Computed values

| crystal | case | method | remark | result |
|---|---|---|---|---|
| a free-standing (101) film of 8 cation layers cut from monoclinic (P21/c) ZrO2 | with 2 H2O taken up on each face per 42 Å² cell | one-shot HSE06 on r²SCAN+rVV10 orbitals and geometries | this method missed its lab check; sensitive to the arrangement of H; the k-mesh can miss a band edge | average bulk-referenced IP of the two surfaces 7.86 eV |
| substrate-free Hf<sub>0.5</sub>Zr<sub>0.5</sub>O<sub>2</sub> film 5 cation layers thick, cut parallel to the (111) plane of the non-polar Pbcn crystal | indexed on a 4.9 × 5.7 × 5.2 Å cell, Hf and Zr in alternate planes, with 1 HF taken up on each face per 48 Å² cell | one-shot HSE06 on r²SCAN+rVV10 orbitals and geometries | not checked against measurements; it may have no barrier to the lower form; sensitive to the arrangement of H; only metastable; the k-mesh can miss a band edge | E<sub>vac</sub> − E<sub>VBM</sub> at the surface with the higher E<sub>vac</sub> 8.43 eV; ionization potential (IP) at the face with the lower vacuum level 8.33 eV; higher-vacuum-level-side electron affinity 2.40 eV; E<sub>vac</sub> − E<sub>CBM</sub> on the side where the vacuum level is lower 2.30 eV; calculated VBM–CBM gap (counting any surface states) 6.0 eV |